Computed values

We ran HSE06 on r2SCAN geometries on a Ga atom (bonded to 4 O; 2.80 Å from the defect) at interstitial H (charge +1; as a hydroxyl; nearest metals Zn at 2.3 Å, In at 2.5 Å, In at 2.6 Å, Ga at 2.8 Å and Zn at 3.0 Å) in amorphous InGaZnO4 (remark: such values missed their lab check; a learned potential made the glass) and found that its ⁷¹Ga NMR quadrupolar coupling parameter C_Q is 12.0 MHz.